Calculated properties

## orthorhombic Cr2Mo3O12
r²SCAN+DMFT on the frontier bands at 600 K, paramagnetic results
E_g (paramagnetic, frontier-band DMFT): 3.7 eV
long-lived local moment from DMFT on the frontier bands: 3 μ_B